Simulation summary

At the r2SCAN+rVV10 level, the reaction Hf-O + H2 → Hf-H + H-O of one molecule with one Hf-O bond in vitreous Hf<sub>2</sub>Si<sub>2</sub>O<sub>5</sub>N<sub>2</sub> (encounter complex before reaction at one 2.21 Å bond selected for a low-lying TS, attacked Hf centre with 6 O ligands, departing O linked to 3 Hf at 99° and 137° to that bond) (remark: a learned potential made the glass) shows a net Bader charge of the hafnium atom under attack of 2.64 e, a q<sub>Bader</sub>(leaving O) of -1.29 e, a Bader charge of the molecule's attacking hydrogen of -0.07 e and a Bader charge of the transferred hydrogen of 0.06 e.